First-principles data

Calculations on the reaction Br(g) → Br(surface) on bare Rh(111) following bromine adsorption, 1.3 × 10¹⁴ cm⁻² Br added (in-plane supercell area: 0.75 nm2) with r2SCAN+rVV10 (remark: this method missed its lab check; its electronic state is in doubt; r2SCAN+rVV10's magnetism here may be an artefact) yield a coverage-averaged reaction energy, 0 → this coverage of -3.59 eV.
With (RPA+rSE)@PBEsol//r2SCAN+rVV10, we obtain for the reaction N(surface) + 3 HF(g) → 3 F(surface) + NH3(g) on AlN(0001) carrying 0.75 F per outermost Al atom, with 6.0 N/nm² each replaced by 3 F (in-plane supercell area: 1.00 nm2) (remark: not checked against measurements; a rebuilt layer, which a real surface needn't reach; the polar slab has an unscreened field) a coverage-averaged reaction energy, 0 → this coverage of -4.32 eV.
With RPBE//r2SCAN+rVV10, we obtain for the reaction HI(g) → I(surface) + 1/2 H2(g) on bare Ir(100) following iodine adsorption, 10.2 × 10¹⁴ cm⁻² I added (in-plane supercell area: 1.18 nm2) (remark: r2SCAN+rVV10 missed its lab check; a rebuilt layer, which a real surface needn't reach) a coverage-averaged reaction energy, 0 → this coverage of -0.73 eV.
With r2SCAN+rVV10, we obtain for the reaction O(g) → O(surface) on Ge(100)-(2×1), with one Cl on each dimer atom, after adsorbing 3.1 O per nm² (1.28 nm² cell) (remark: this method missed its lab check on metals; a rebuilt layer, which a real surface needn't reach) a coverage-averaged reaction energy, 0 → this coverage of -5.31 eV.
Calculations on the reaction Br(surface) + HF(g) → F(surface) + HBr(g) on Si(100)-(2×1):Br (one Br on each dimer atom) with 6.8 Br per nm² replaced by F (in-plane supercell area: 1.18 nm2) with rev-vdW-DF2//r2SCAN+rVV10 (remark: r2SCAN+rVV10 missed its lab check on metals) yield a coverage-averaged reaction energy, 0 → this coverage of -0.09 eV and an incremental reaction energy, averaged from 5.1 per nm² up to this coverage of -0.06 eV.
With rev-vdW-DF2//r2SCAN+rVV10, we obtain for the reaction HF(g) → F(surface) + 1/2 H2(g) on bare W(100) following fluorine adsorption, 2.5 × 10¹⁴ cm⁻² F added (in-plane supercell area: 0.80 nm2) (remark: r2SCAN+rVV10 missed its lab check; r2SCAN+rVV10's magnetism here may be an artefact) a coverage-averaged reaction energy, 0 → this coverage of -1.78 eV.
Calculations on the reaction H2S(g) → S(surface) + H2(g) on ZrN(100) slab, initially bare, with S surface coverage of 14.3 atoms per square nanometre (in-plane supercell area: 0.84 nm2) with rev-vdW-DF2//r2SCAN+rVV10 (remark: not checked against measurements; a rebuilt layer, which a real surface needn't reach; its electronic state is in doubt; the slab may be too thin) yield a coverage-averaged reaction energy, 0 → this coverage of -0.73 eV.
Calculations on the reaction 1/2 F2(g) → F(surface) on bare TaN(100) in the cubic structure following fluorine adsorption, 7.8 × 10¹⁴ cm⁻² F added (in-plane supercell area: 0.77 nm2) with r2SCAN+rVV10 (remark: not checked against measurements; r2SCAN+rVV10's magnetism here may be an artefact; the starting surface has a lower form) yield a coverage-averaged reaction energy, 0 → this coverage of -4.77 eV and an incremental reaction energy, averaged from 5.2 per nm² up to this coverage of -4.57 eV.
With r2SCAN+rVV10, we obtain for the reaction OH(surface) + HCl(g) → Cl(surface) + H2O(g) on restructured, hydroxylated tetragonal-phase SrTiO3(001) slab, SrO-terminated, with OH bridging pairs of Sr and lattice OH, 5.0 OH per square nanometre swapped for Cl (in-plane supercell area: 1.21 nm2) (remark: not checked against measurements; a rebuilt layer, which a real surface needn't reach) a coverage-averaged reaction energy, 0 → this coverage of -0.78 eV and an incremental reaction energy, averaged from 3.3 per nm² up to this coverage of -0.41 eV.
With RPBE//r2SCAN+rVV10, we obtain for the reaction N(g) → N(surface) on bare Ag(111) following nitrogen adsorption, 6.9 × 10¹⁴ cm⁻² N added (in-plane supercell area: 0.86 nm2) (remark: r2SCAN+rVV10 missed its lab check; a rebuilt layer, which a real surface needn't reach) a coverage-averaged reaction energy, 0 → this coverage of -2.09 eV.
With HSE06//r2SCAN+rVV10, we obtain for the reaction HI(g) → I(surface) + 1/2 H2(g) on I-covered 4H-SiC(11-20) (bare starting surface, 7.5 I nm⁻²) (in-plane supercell area: 1.07 nm2) (remark: r2SCAN+rVV10 missed its lab check on metals) a coverage-averaged reaction energy, 0 → this coverage of -0.77 eV.
With rev-vdW-DF2//r2SCAN+rVV10, we obtain for the reaction 1/2 H2(g) → H(surface) on bare rutile SnO2(110) after adsorption of 14.0 H per nm² (in-plane supercell area: 1.29 nm2) (remark: not checked against measurements; a rebuilt layer, which a real surface needn't reach; electrons probably enter the slab's conduction band, so it's sensitive to the cell and method; sensitive to the slab's thickness) a coverage-averaged reaction energy, 0 → this coverage of -0.51 eV and an incremental reaction energy, averaged from 9.3 per nm² up to this coverage of -0.22 eV.
With HSE06//r2SCAN+rVV10, we obtain for the reaction 1/2 Cl2(g) → Cl(surface) on initially adsorbate-free β-Si3N4(0001) surface in a rearranged configuration, carrying adsorbed Cl at 4.0/nm² (in-plane supercell area: 1.50 nm2) (remark: not checked against measurements; a rebuilt layer, which a real surface needn't reach; its edge-sharing tetrahedra may be unusually reactive) a coverage-averaged reaction energy, 0 → this coverage of -2.25 eV and an incremental reaction energy, averaged from 2.7 per nm² up to this coverage of -2.64 eV.